Calculated properties

Q: What does PET-MAD-S 1.6 (machine-learned potential) give for Cu2HgGeSSe3 (Cm)?
A: The Voigt–Reuss–Hill shear modulus is 23.89 GPa, the Young's modulus (Voigt–Reuss–Hill average) is 63.32 GPa, the Poisson's ratio (Hill) is 0.325, the vL (polycrystal) is 3.854 km s⁻¹, the vt (polycrystal) is 1.962 km s⁻¹ and the Debye temperature ΘD from the average sound velocity is 232.3 K.

Q: What does HSE06 give for Sc3AlSe4Te2 (C2, #5)?
A: The Voigt–Reuss–Hill shear modulus is 28.02 GPa, the Young's modulus (Voigt–Reuss–Hill average) is 70.27 GPa, the Γ-point frequency of the computational cell's topmost phonon branch is 308.1 cm⁻¹, the Sc2Se2Te–Al2Se2Te mixing energy (Immm endmembers as reference) is 22.79 meV/atom, the Poisson's ratio (Hill) is 0.254 and the vL (polycrystal) is 4.285 km s⁻¹.

Q: What does PET-OMat-S (machine-learned potential) give for NiAgIn2 (Imm2)?
A: The Voigt–Reuss–Hill shear modulus is 29.45 GPa, the Young's modulus (Voigt–Reuss–Hill average) is 77.46 GPa, the Poisson's ratio (Hill) is 0.315, the vL (polycrystal) is 3.578 km s⁻¹, the vt (polycrystal) is 1.859 km s⁻¹ and the Debye temperature ΘD from the average sound velocity is 230.9 K.

Task: estimate the PET-MAD-S 1.6 (machine-learned potential) result for ordered Ta8CuAuAl0.5Ga1.5 (I422, #97).
Answer: Voigt–Reuss–Hill shear modulus 101.5 GPa, Young's modulus (Voigt–Reuss–Hill average) 259.3 GPa, Γ-point frequency of the computational cell's topmost phonon branch 393.9 cm⁻¹, Ta8CuAuGa2–Ta8CuAuAl2 mixing energy (P422 endmembers as reference) 3.339 meV/atom, Poisson's ratio (Hill) 0.277 and vL (polycrystal) 4.694 km s⁻¹